Simulation summary

Calculations on MnSb2Te4 (space group #12) with r2SCAN+rVV10 yield a Pugh's ratio B/G of 2.10, a longitudinal acoustic velocity of 2.74 km s⁻¹, a v_t of 1.48 km s⁻¹, a mean sound speed of 1.65 km s⁻¹, a Debye temperature of 156 K and a κ_L,min of 0.32 W/(m K).